DFT results

formula & system & functional & valence band maximum below the vacuum level [eV] \\
\hline
Ga2AlP2Sb & (11-20) slab, about 8 Å thick (on the ordered crystal's own axes), with As for the outermost Sb & RPBE & 5.10 \\
zincblende boron monophosphide(110) & 20.9 Å film & HSE06@PBE & 5.90 \\